We ran LDA on an O-on-N substitution in Ti2MoCN2 (space group P-6m2) (on 1 of 8 sublattice sites) (remark: doubtful: it includes the strain energy of another functional's geometry) and found that its substitution energy E_sub is -1.06 eV.